Within HSE06 on r2SCAN+rVV10 geometries, an m-ZrO2 (001) slab in vacuum (P21/c, 6 cation layers) (adsorbate density 4 H2O/27 Å² on each face) (remark: not checked against measurements) is found to have a formation energy relative to monoclinic P21/c bulk and gas-phase H2O at 0 K of -190.7 meV per cation.
Within LDA on r2SCAN+rVV10 geometries, a free-standing (100) film of 6 cation layers cut from monoclinic (P21/c) Hf0.5Zr0.5O2 (Hf and Zr in alternate planes, with 3 H2O taken up on each face per 27 Å² cell) (remark: not checked against measurements) is found to have a formation energy relative to monoclinic P21/c bulk and gas-phase H2O at 0 K of -271.6 meV per cation.
Within r2SCAN+rVV10, an unsupported 8-cation-layer (110) slab cleaved from ferroelectric o-HfO2 (Pca21) (bulk P along [001], H2O surface density of 2 per 36 Å² on each of the two faces) (remark: not checked against measurements) is found to have a formation energy relative to monoclinic P21/c bulk and gas-phase H2O at 0 K of 106.2 meV per cation and an energy of the uncleaved crystal above the bulk monoclinic phase (space group P21/c) of 44.8 meV per cation.